First-principles data

lithium nickel bromide (LiNiBr$_{4}$) (P2$_{1}$/c, #14)
functional: r²SCAN+U+rVV10
maximum integrated spin magnetization within an atomic sphere: 1.32 μ_B
E(best non-AM order) − E(best AM order): -14 meV per magnetic atom

lanthanum cobalt sulfide (La$_{2}$CoS) (Cmcm, #63)
functional: r²SCAN+rVV10
maximum integrated spin magnetization within an atomic sphere: 1.62 μ_B

Y3Ag2 (I4/mmm)
functional: r²SCAN
maximum integrated spin magnetization within an atomic sphere: 0.25 μ_B

Nb3Cl8 (P-3m1)
functional: r²SCAN+rVV10
maximum integrated spin magnetization within an atomic sphere: 0.17 μ_B

Y3Fe4Ge4 (C2/m)
functional: r²SCAN
maximum integrated spin magnetization within an atomic sphere: 2.77 μ_B

aluminum titanium bromide (Al$_{2}$TiBr$_{8}$) (Pnnm, #58)
functional: r²SCAN+U+rVV10
maximum integrated spin magnetization within an atomic sphere: 1.63 μ_B
E(best non-AM order) − E(best AM order): -1.6 meV per magnetic atom

gadolinium bismuth oxide (Gd$_{3}$BiO$_{7}$) (Cmcm, #63)
functional: r²SCAN
maximum integrated spin magnetization within an atomic sphere: 6.89 μ_B
splitting between spin-up and spin-down bands averaged over the top 1 eV of filled states: 0.010 eV
splitting between spin-up and spin-down bands averaged over the bottom 1 eV of empty states: 0.002 eV

Gd$_{3}$UO$_{4}$Cl$_{4}$ (Pmm2, #25)
functional: r²SCAN+U
maximum integrated spin magnetization within an atomic sphere: 6.85 μ_B

Cu$_{2}$MnGeSe$_{4}$ (Pmn2$_{1}$, #31)
functional: r²SCAN
maximum integrated spin magnetization within an atomic sphere: 4.25 μ_B
E(best non-AM order) − E(best AM order): -5.5 meV per magnetic atom

Y$_{4}$Fe$_{3}$Al$_{16}$ intermetallic (P4/mmm, #123)
functional: r²SCAN
maximum integrated spin magnetization within an atomic sphere: 1.84 μ_B

Y$_{6}$Al$_{2}$Sn intermetallic (Immm, #71)
functional: r²SCAN
maximum integrated spin magnetization within an atomic sphere: 0.19 μ_B

potassium sodium cobalt oxide (K$_{2}$Na$_{4}$Co$_{2}$O$_{5}$) (P4$_{2}$/mnm, #136)
functional: r²SCAN+U
maximum integrated spin magnetization within an atomic sphere: 2.32 μ_B
E(best non-AM order) − E(best AM order): -67 meV per magnetic atom

La$_{3}$MnPd$_{12}$ intermetallic (P4/mmm, #123)
functional: r²SCAN
maximum integrated spin magnetization within an atomic sphere: 4.28 μ_B

V$_{2}$Si$_{4}$O$_{11}$ (P$\bar{1}$, #2)
functional: r²SCAN+U
maximum integrated spin magnetization within an atomic sphere: 1.46 μ_B

C18H12Br2MnN6 (P-1)
functional: r²SCAN+rVV10
maximum integrated spin magnetization within an atomic sphere: 4.06 μ_B

Cd3MnSe4 (P-43m)
functional: r²SCAN+rVV10
maximum integrated spin magnetization within an atomic sphere: 4.30 μ_B

barium zinc uranium selenide (Ba$_{2}$ZnUSe$_{5}$) (Cmc2$_{1}$, #36)
functional: r²SCAN+rVV10
maximum integrated spin magnetization within an atomic sphere: 1.99 μ_B
E(best non-AM order) − E(best AM order): -1.0 meV per magnetic atom

zirconium iron silicide (Zr$_{4}$Fe$_{4}$Si$_{7}$) (I4/mmm, #139)
functional: r²SCAN
maximum integrated spin magnetization within an atomic sphere: 1.73 μ_B
E(best non-AM order) − E(best AM order): -21 meV per magnetic atom

rubidium barium neptunium oxide (Rb$_{2}$BaNpO$_{5}$) (Immm, #71)
functional: r²SCAN+U
maximum integrated spin magnetization within an atomic sphere: 1.03 μ_B

barium titanium tantalum oxide (Ba$_{3}$TiTa$_{2}$O$_{9}$) (P$\bar{1}$, #2)
functional: r²SCAN+U
maximum integrated spin magnetization within an atomic sphere: 1.07 μ_B

PbFe3(P2O7)2 (P21/c)
functional: r²SCAN+U
maximum integrated spin magnetization within an atomic sphere: 3.50 μ_B
splitting between spin-up and spin-down bands averaged over the top 1 eV of filled states: 0.006 eV
splitting between spin-up and spin-down bands averaged over the bottom 1 eV of empty states: 0.013 eV
E(best non-AM order) − E(best AM order): 0.4 meV per magnetic atom

cerium ruthenium antimonide (CeRu4Sb12) (Im-3)
functional: r²SCAN
maximum integrated spin magnetization within an atomic sphere: 1.05 μ_B

Ti$_{9}$GaAl$_{2}$ intermetallic (P4/mmm, #123)
functional: r²SCAN
maximum integrated spin magnetization within an atomic sphere: 0.45 μ_B
splitting between spin-up and spin-down bands averaged over the top 1 eV of filled states: 0.023 eV
splitting between spin-up and spin-down bands averaged over the bottom 1 eV of empty states: 0.021 eV
maximum current spin polarization: 9 %
E(best non-AM order) − E(best AM order): -4.2 meV per magnetic atom

Y$_{2}$Fe$_{2}$Rh$_{2}$IrB$_{4}$ (Fmmm, #69)
functional: r²SCAN
maximum integrated spin magnetization within an atomic sphere: 0.34 μ_B

LaYMn2Si2 (P4mm)
functional: r²SCAN
maximum integrated spin magnetization within an atomic sphere: 3.60 μ_B
E(best non-AM order) − E(best AM order): -21 meV per magnetic atom

iron cobalt zinc carbide (FeCo$_{2}$ZnC) (C2/m, #12)
functional: r²SCAN
maximum integrated spin magnetization within an atomic sphere: 2.20 μ_B

Ti$_{3}$V$_{3}$Sn$_{2}$ intermetallic (Pmm2, #25)
functional: r²SCAN
maximum integrated spin magnetization within an atomic sphere: 1.77 μ_B

lithium uranium telluride (Li3UTe4) (P2/c)
functional: r²SCAN+rVV10
maximum integrated spin magnetization within an atomic sphere: 1.73 μ_B

titanium antimonide (Ti$_{2}$Sb) (I4/mmm, #139)
functional: r²SCAN
maximum integrated spin magnetization within an atomic sphere: 0.34 μ_B

MnP$_{2}$O$_{7}$ (P2$_{1}$/c, #14)
functional: r²SCAN+U
maximum integrated spin magnetization within an atomic sphere: 2.55 μ_B
E(best non-AM order) − E(best AM order): -3.5 meV per magnetic atom

cerium iridium phosphide (CeIr$_{2}$P$_{2}$) (P4/nmm, #129)
functional: r²SCAN
maximum integrated spin magnetization within an atomic sphere: 0.69 μ_B

cesium chromium fluoride (CsCrF$_{4}$) (P$\bar{6}$2m, #189)
functional: r²SCAN+U
maximum integrated spin magnetization within an atomic sphere: 2.35 μ_B